{"formula": "BST50", "sg": "Fm-3m", "case": "(001) plane strained biaxially by -4.5%", "xc": "PET-OMAD-S (machine-learned potential)", "volume [Å³ per atom]": 11}
{"formula": "TiMo3N4", "sg": "P-3m1", "case": "+1% biaxial strain in the (0001) plane", "xc": "LDA", "volume [Å³ per atom]": 10}